amorphous InGaZnO4 of low density (5.53 g/cm³), O atom (bonded to 1 In, 1 Ga and 1 Zn; 3.01 Å from the defect) at an O vacancy holding two H (charge 0; as two H on metals; the missing O was bonded to 1 In and 2 Ga; nearest metals Ga at 1.6 Å, In at 2.2 Å, Ga at 2.5 Å, Zn at 2.9 Å and Ga at 3.6 Å)
functional: r²SCAN
remark: such values missed their lab check; a learned potential made the glass
NQCC C_Q for ¹⁷O: 4.93 MHz
quadrupolar asymmetry parameter η<sub>Q</sub>: 0.65